DFT results

With rev-vdW-DF2, we obtain for Mo(CH2CHCH2)Cp(CO)2 adsorbed on Mo(110) precovered with 2.9 CH2CHCH2 per nm² (1.75 nm² cell) (remark: this method missed its lab check on clean surfaces; the layer rearranges into a higher form than its reference, and a lower one may exist; an adsorbed state may be short-lived; it may split as it lands; the search may have missed a lower arrangement of the layer) a change in adsorption energy relative to the clean surface (positive = weaker binding) of 2.77 eV.
Calculations on COOH adsorbed on ethylbenzene-precovered Ru(0001) (1.3 PhEt/nm²) (1.59 nm² cell, PhEt: ethylbenzene) with rev-vdW-DF2 (remark: this method missed its lab check on clean surfaces; the clean surface's cell may differ in width) yield a change in adsorption energy relative to the clean surface (positive = weaker binding) of -0.28 eV.
With r²SCAN+rVV10//rev-vdW-DF2, we obtain for Ir(acac)3 adsorbed on Si-precovered Ir(111) (15.5 Si/nm²) (1.61 nm² cell, acac: acetylacetonate) (remark: the same calculation in rev-vdW-DF2 missed its lab check on clean surfaces; it binds differently on the clean surface) a change in adsorption energy relative to the clean surface (positive = weaker binding) of 2.27 eV.
Calculations on H2 on Cl-precovered Rh(111) (4.0 Cl/nm²) (1.01 nm² cell) with RPBE//rev-vdW-DF2 (remark: the same calculation in rev-vdW-DF2 missed its lab check on clean surfaces; it may split as it lands) yield a change in adsorption energy relative to the clean surface (positive = weaker binding) of 0.20 eV.
Calculations on Ni(iPr-amd)2 adsorbed on Al/Ni-terminated NiAl(110) precovered with 12.2 Al per nm² (1.64 nm² cell, iPr-amd: N,N'-diisopropylacetamidinate) with r²SCAN+rVV10//rev-vdW-DF2 (remark: the same calculation in rev-vdW-DF2 missed its lab check on clean surfaces; it binds differently on the clean surface) yield a change in adsorption energy relative to the clean surface (positive = weaker binding) of 0.38 eV.
With r²SCAN+rVV10//rev-vdW-DF2, we obtain for CO on Si-terminated tetragonal MoSi2(112) with 15.7 preadsorbed Si atoms/nm² (1.65 nm² cell) (remark: the same calculation in rev-vdW-DF2 missed its lab check on clean surfaces; the surface itself rearranges; the layer rearranges into a lower form than its reference; the search may have missed a lower arrangement of the layer; the layer is metastable; the clean surface's cell may differ in width) a change in adsorption energy relative to the clean surface (positive = weaker binding) of -0.29 eV.
Calculations on SiH3N(CH3)2 on the Ni/Si-terminated NiSi(111) surface at an initial Si adatom coverage of 2.6 nm⁻² (1.16 nm² cell) with RPBE//rev-vdW-DF2 (remark: the same calculation in rev-vdW-DF2 missed its lab check on clean surfaces; an adsorbed state may be short-lived; it may split as it lands) yield a change in adsorption energy relative to the clean surface (positive = weaker binding) of 0.19 eV.
With r²SCAN+rVV10//rev-vdW-DF2, we obtain for TiBr4 adsorbed on Si-terminated C54-TiSi2(111) precovered with 10.3 Cl per nm² (1.36 nm² cell) (remark: the same calculation in rev-vdW-DF2 missed its lab check on clean surfaces; the surface itself rearranges; the layer rearranges into a lower form than its reference; it may split as it lands; an adsorbed state may be short-lived; the layer has a lower arrangement that the search missed; may include a further rebuilding of the surface; it binds differently on the clean surface) a change in adsorption energy relative to the clean surface (positive = weaker binding) of 0.54 eV.